Computed values

r²SCAN+rVV10 gives W adatom on free-standing 1L 1H-MoTe2 with one top-face Te atom exchanged for O (where it lands from above) a Bader charge of W of 0.84 e, a Hirshfeld moment of W of 0.00 μB, a net spin moment of 0 μB, a shortest W-O distance of 2.15 Å, a shortest W-Mo distance of 2.54 Å and a shortest W-Te distance of 2.69 Å.
LAK on r²SCAN geometries predicts that an O atom (bonded to 2 Ga and 1 Zn; to 2 Ga and 2 Zn without the defect; 2.59 Å from the defect) at interstitial H (charge -1; as H on metal; nearest metals Zn at 1.6 Å, Ga at 2.6 Å, Ga at 2.7 Å, Ga at 3.1 Å and Ga at 3.1 Å) in In-Ga-Zn oxide (amorphous, 2:3:1 metal atomic ratio) (remark: such values missed their lab check; a learned potential made the glass; usually not the lowest form at this charge) has a quadrupole coupling C_Q of ¹⁷O of 4.68 MHz.
r²SCAN gives the point defect Ag_Ga in alpha-Ga2O3 (remark: the spin is unsure) a local moment on the Ag atom (charge 0, in its PAW sphere) of 0.76 μB and a local moment on the Ag atom (charge -1, in its PAW sphere) of 0.47 μB.
r²SCAN ΔSCF on r²SCAN+rVV10 geometries predicts that an O atom (bonded to C, and to Ru of the surface; one of 3 alike) of intact adsorbed dicobalt hexacarbonyl tert-butylacetylene on RuAl(110) (clean surface) (coverage 1.00 per nm²) (remark: its lab check passed, but had no case like this; at best metastable, as a reacted form is lower) has a core-level O 1s binding energy (from the Fermi level, calibrated to one measured line) of 530.86 eV.
r²SCAN+rVV10 predicts that the reaction P (adatom) + Ge (top layer) → P (top layer) + Ge (adatom) (incorporation of an adatom) on unpassivated, adsorbate-free Ge(001) surface, 2×1 (2.56 nm² cell) (remark: not checked against measurements) has an incorporation energy (negative if favourable) of -0.26 eV.
ωB97M-V/C-PCM//B3LYP-D4 gives HF-induced Si–N scission of Si(OSiH3)(NH2)2-NHSiH3 (SiON cluster model) in water (3 further explicit waters, etchant at 1 mol/L, associative path) (remark: this method missed its lab check) a Gibbs energy of the fourth transition state relative to the separated reactants (H transfer, 25 °C) of -5.8 kJ/mol, a Gibbs energy of the fourth intermediate relative to the separated reactants (adduct, 25 °C) of -14.9 kJ/mol, a Gibbs energy of the fifth transition state relative to the separated reactants (Si-N breaks, 25 °C) of -12.4 kJ/mol and a Gibbs energy of the product complex relative to the separated reactants (25 °C) of -89.6 kJ/mol.
rev-vdW-DF2 predicts that a substitutional O atom in the top layer of W(100) (O relaxes off the site) (remark: this method missed its lab check on pure metals; metastable, as the impurity lies lower away from the site) has a substitution energy (O taken from gaseous H2O minus H2, W returned to solid W) of -0.89 eV and a segregation energy (from the like site 4.6 Å deep, negative if this site is favored) of -4.13 eV.
PBE0-D3(BJ)//ωB97X-D3(BJ) gives the dipolar dissociation (DD) channel e⁻ + CClI → I⁻ + [CCl]⁺ + e⁻ (gas phase) (remark: not checked against measurements) a thermochemical threshold energy at 0 K of 8.11 eV.
B3LYP-D4/C-PCM gives intermediate IM2 in the attack of HF on Si(OH)2F-OSiH3 (a molecular model of SiO2) leading to Si–O cleavage in water (3 further explicit waters, etchant at 1 mol/L, associative path; at this point: adduct) a Si-O distance (bond to the leaving group) of 1.866 Å.
r²SCAN predicts that the B atom at the [1-100]-axis symmetric tilt grain boundary on the (11-24) plane of hcp Ru (substituting for Ru 1.2 Å from the boundary plane, one solute atom per 0.65 nm²) (remark: this method missed its lab check) has a segregation energy from an interstitial site in bulk Ru (negative if bound) of -0.82 eV.
r²SCAN+rVV10 gives one CO2 molecule in non-crystalline SiO2 (at one cell's lowest site, centred 2.8 Å from the nearest atom of the undisturbed glass, closest contact C to O 2.84 Å, at rest) (remark: a learned potential made the glass) a harmonic wavenumber of the guest with the glass held still (highest mode) of 2410 cm-1, a harmonic wavenumber of the guest with the glass held still (2nd highest mode) of 1350 cm-1, a harmonic wavenumber of the guest with the glass held still (3rd highest mode) of 640 cm-1, a harmonic wavenumber of the guest with the glass held still (4th highest mode) of 630 cm-1, a harmonic wavenumber of the guest with the glass held still (5th highest mode) of 150 cm-1 and a harmonic wavenumber of the guest with the glass held still (6th highest mode) of 90 cm-1.
dielectric-dependent r²SCAN hybrid on r²SCAN geometries predicts that the 60° perfect dislocation in cubic ZnS (space group F-43m, no. 216) (Burgers vector 1/2⟨110⟩, line along ⟨110⟩, glide plane (111), core structure: glide set, with a 5/7 ring and a single period, dipole array with cores 19 Å apart) (remark: not checked against measurements) has a line energy (core and elastic parts, mean of the S and Zn cores) of 1.090 eV/Å.
PBE0-D3(BJ)//ωB97X-D3(BJ) gives the gas-phase dissociative electron attachment e⁻ + C3H6 → allyl⁻ + H (parent molecule: propene, allyl: allyl radical) (remark: not checked against measurements) a thermochemical threshold energy at 0 K of 3.13 eV.
transition-state theory on ωB97M-V//r²SCAN+rVV10 gives the reaction Ru(tmm)(CO)3 → Ru(tmm)(CO)2* + CO (Ru(tmm)(CO)3 = tricarbonyl(trimethylenemethane)ruthenium) at a full inhibitor layer of (dimethylamino)trimethylsilane (bound by SiMe3(NMe2) + H* → SiC3H9* + C2H7N; 2.0 per nm²), less one molecule per cell, on β-Si3N4(0001) surface with OH and NH densities of 6.0 and 6.0 nm⁻², respectively (1.50 nm² cell, gas at 10 Pa) (remark: not checked against measurements; an unconfirmed saddle; the slab has a lower form; with estimated vibrations) a log10 of the net rate per site in s⁻¹, ignoring competing reactions (150 °C) of -11.0, a log10 of the net rate per site in s⁻¹, ignoring competing reactions (250 °C) of -9.0 and a log10 of the net rate per site in s⁻¹, ignoring competing reactions (350 °C) of -7.5.
RPBE//rev-vdW-DF2 gives CHCCHC* → CHCCC* + H* on the Al-terminated θ-CuAl2(001) surface (remark: not checked against measurements; the surface itself rearranges) a reaction energy (each species adsorbed separately) of 0.16 eV.
r²SCAN gives an extra Ru atom in amorphous TaC (relaxed from the largest voids, mean over sites) (remark: this method missed its lab check; a learned potential made the glass; the glass settled further at some sites; other atoms move most in some hops; single hops understate the barrier to diffusion) a barrier of the easiest single hop of 1.38 eV and a solution energy at the easiest hop's saddle (against bulk Ru) of 1.17 eV.